DFT results

Sb_{S} (site 3 of 3) in trigonal MgCdSSe [P3m1] (substituted fraction x = 1/9) was studied in r2SCAN+D3(BJ)-ATM, where its substitutional energy equals 3.74 eV.

Within HSE06 hybrid DFT, Fe_{Au} in A15 Ta3Au (substituted fraction x = 1/8) is found to have a substitutional energy of 1.11 eV.